Simulation summary

r2SCAN ΔSCF on r2SCAN+rVV10 geometries run on clean Cu(111) surface, C atom (bonded to H, 2 C and Ir; one of 5 alike) of intact adsorbed (1,3-cyclohexadiene)(methylcyclopentadienyl)iridium, coverage 0.67 per nm² (remark: not checked against measurements; partly dissociated, with a bond stretched by over 18%) finished: core-level C 1s binding-energy shift (relative to C bonded to H, 2 C and Ir in gaseous Ir(MeCp)(chd), a mean over 5 such atoms, after adding the adsorbate-free surface's work function) = -0.79 eV, initial-state part of the C 1s shift (relative to C bonded to H, 2 C and Ir in gaseous Ir(MeCp)(chd), a mean over 5 such atoms, after adding the adsorbate-free surface's work function) = 1.52 eV, final-state (screening) part of the C 1s shift (relative to C bonded to H, 2 C and Ir in gaseous Ir(MeCp)(chd), a mean over 5 such atoms, after adding the adsorbate-free surface's work function) = -2.31 eV
LAK ΔSCF on r2SCAN geometries run on amorphous indium gallium oxide with an atomic In:Ga ratio of 2:1, O atom (neighbours Ga at 1.93 Å (which has 4 O), In at 2.11 Å (5 O), In at 2.23 Å (5 O), In at 2.31 Å (6 O); 2.26 Å from the defect) at an O vacancy holding one H (charge +1; as H on metal; the missing O was bonded to 4 In; nearest metals In at 2.1 Å, In at 2.1 Å, In at 2.4 Å, In at 2.5 Å and Ga at 3.4 Å) (remark: not checked against measurements; a learned potential made the glass; without the cell's charged background, about 0.2 eV higher per unit of positive charge) finished: core-level O 1s binding-energy shift (relative to its element's mean in the defect-free film) = 0.41 eV
RPBE run on Pb adatom on Al(111) (remark: the same calculation in r2SCAN+rVV10 missed its lab check on barriers) finished: hopping diffusion barrier in the easiest direction = 0.034 eV
PBE0-D3(BJ)/SMD//B3LYP-D4 run on Si-Si oxidation by ClO⁻(aq) at Si(OH)2-Si (edge of H-passivated Si10 cage, Si(100) cluster model), 3 further explicit waters, etchant at 1 mol/L, one-step oxidation (remark: this method missed its lab check) finished: Gibbs energy of the reactant complex relative to the separated reactants (25 °C) = 8.4 kJ/mol, Gibbs energy of the transition state relative to the separated reactants (2 Si-O bonds form, Si-Si breaks and O-Cl breaks, 25 °C) = 39.1 kJ/mol, Gibbs energy of the product complex relative to the separated reactants (25 °C) = -464.2 kJ/mol
HSE06+D3(BJ)//r2SCAN+rVV10 run on single Sn atom adsorbed on Si(111) with a monolayer of F (one atop each top-layer Si atom) (remark: the same calculation in r2SCAN+rVV10 missed its lab check on metal adatoms; the adatom is metastable, as it's lower once it enters or rearranges the surface; an idealized termination) finished: adsorption energy from the free atom (negative if bound) = -1.018 eV
r2SCAN meta-GGA run on amorphous Ga-Zn oxide (Ga:Zn = 5:1), Ga atom (bonded to 4 O; 3.53 Å from the defect) at interstitial H (charge -1; as H on metal; nearest metals Zn at 1.7 Å, Ga at 1.7 Å, Ga at 2.6 Å, Ga at 2.6 Å and Ga at 3.3 Å) (remark: such values missed their lab check; a learned potential made the glass; usually not the lowest form at this charge) finished: quadrupole coupling C_Q of ⁷¹Ga = 15.5 MHz, field-gradient asymmetry η = 0.67
HSE06 on r2SCAN geometries run on amorphous indium gallium oxide with an atomic In:Ga ratio of 1:5, O atom (bonded to 1 In and 2 Ga; 3.62 Å from the defect) at an O vacancy holding two H (charge 0; as two H on metals; the missing O was bonded to 3 Ga; nearest metals Ga at 2.0 Å, Ga at 2.1 Å, Ga at 2.5 Å, Ga at 3.4 Å and In at 3.5 Å) (remark: such values missed their lab check; a learned potential made the glass) finished: quadrupole coupling C_Q of ¹⁷O = 5.82 MHz
ωB97M-V//ωB97X-D3(BJ) run on gas-phase abstraction reaction of ZrCl4 with GeH3 to give ZrCl3 and GeH3Cl (remark: this method missed its lab check on activation energies; the saddle lies below the separated products) finished: activation enthalpy at 298 K (from separated reactants, doublet path) = 42.6 kJ/mol